Computed values

Formula, Space group, System, Functional, Remark, Result, measured
LiSi6As3, #9, start: r²SCAN, GW (G0W0@r2SCAN), -, calculated electronic band gap 1.19 eV, -
BiSbO3, P21/c, temperature: 300, r²SCAN, -, "κL along the highest-κ direction at room temperature (r2SCAN, BTE) 1.72 W/mK; κ_lat along the lowest-conductivity axis (T = 300 K, BTE, r²SCAN) 0.95 W/mK; ratio of maximum to minimum directional lattice thermal conductivity at room temperature from the Boltzmann transport equation with the r2SCAN functional 1.80; r2SCAN-BTE orientationally averaged lattice thermal conductivity at room temperature in the isotopically pure limit 1.43 W/mK; mean relative phonon linewidth at room temperature (r2SCAN) 4.0 %; wave-like tunneling fraction of the lattice thermal conductivity at room temperature calculated with r2SCAN 23 %", -
PbF2, #164, -, HSE06, -, calculated electronic band gap 3.26 eV, "PbF2 (CaF2 type, Fm-3m): band gap = 5.0 eV (approximate)"
Li3Cu2P2, P3m1, -, r²SCAN, -, cell volume per atom 15.0 Å3/atom, -
SrIn2, P63/mmc, -, r²SCAN, -, "unscreened plasma frequency ωp from the r²SCAN functional 1.61 eV; Ziman resistivity ρe-ph at T = 77 K (r²SCAN) 8.76 μΩ cm; r2SCAN relative temperature coefficient of the electron-phonon resistivity, d(ln ρ)/dT, at room temperature 0.35 % per K; electron transport lifetime τtr at room temperature (Drude model, r2SCAN) 43.9 fs; r2SCAN electrical resistivity anisotropy ratio (max/min) 2.26; phonon-limited resistivity at room temperature along the most conductive direction (r2SCAN) 35.00 μΩ cm", -
Zr2ReNi, Fm-3m, -, r²SCAN, -, formation enthalpy -0.33 eV atom⁻¹, -
Au3Cd5, #140, -, r²SCAN, -, "total solar absorptance of a smooth, flat surface 20 %; localised surface plasmon Q factor (−ε1/ε2) for 633 nm light 1.33; reflectivity at 633 nm 82 %; light transmittance τv of a layer of thickness 10 nm under daylight illumination 17 %; reflectance difference between polarizations at 633 nm 2 points; ratio of the second-largest to the largest principal plasma energy 0.99", -
CaHgO2, #166, -, "HSE06, of the electrons alone, at long wavelengths", -, linear birefringence 0.258; RI 1.898, -
PbBrCl, #129, -, r²SCAN, -, total magnetic moment per atom 0.00 μB/atom, -
PbMoO4, I41/amd, -, r²SCAN, -, mh* along the heaviest direction 1.07 mₑ; splitting between the top two valence bands at the VBM 1.28 eV; smallest vertical gap to the next band up among states near the conduction band edge 0.51 eV; minimum energy spacing between the highest and second-highest valence bands near the band edge 1.10 eV, -
NaPdSb, #216, -, "r2SCAN, for the best-conducting or the mean polarisation", above a zero of ε1 at 3.03 eV that is too damped to count, ħω_p of the lowest plasmon (most conductive polarisation or polarisation average) 12.50 eV, -
Ca2ScP2F, P-3m1, -, "r2SCAN, of the electrons alone, at long wavelengths", -, RI 2.890; linear birefringence 0.545, -